Calculated properties

Task: estimate the evGW0@r²SCAN result for CTe2 (Pbcn) (at 0.5 GPa).
Answer: calculated direct gap Eg,dir 1.851 eV

Q: What does hybrid DFT (HSE06) give for tungsten oxytetrabromide (I4, no. 79)?
A: The calculated direct gap Eg,dir is 1.797 eV.

Task: estimate the SOGGA result for C₂H₇N₃S₂ (P1̄, no. 2) (at 3 GPa) (remark: doubtful: the cell may not be fully relaxed).
Answer: calculated direct gap Eg,dir 1.341 eV

Task: estimate the DD-PBE0 result for Cs₂Ag₂HfSe₄ (C222, no. 21).
Answer: calculated direct gap Eg,dir 3.548 eV

Q: What does DFT (LDA) give for double perovskite Sr2AlTaO6 (Fm-3m) (+2% uniaxial strain along [110])?
A: The calculated direct gap Eg,dir is 3.376 eV.

Q: What does DSH give for InBiSe₂ (R3m, no. 160) (+1.5% uniaxial strain along [1-100], other dimensions held) (remark: doubtful: the k-points may have missed a band edge, or a crossing of bands)?
A: The calculated direct gap Eg,dir is 0.649 eV.

Task: estimate the hybrid DFT (HSE06) result for germanium disulfide (I4̄2d, no. 122) (-1.5% uniaxial strain along [001]).
Answer: calculated direct gap Eg,dir 3.893 eV, strain-induced change in total energy 0.357 meV atom⁻¹ and σ (uniaxial, tension positive) -0.300 GPa

Q: What does mBJ give for ordered CdSe₀.₇₅Te₀.₂₅ (Cm, no. 8) (-1.2% biaxial strain in the (100) plane)?
A: The calculated direct gap Eg,dir is 1.575 eV.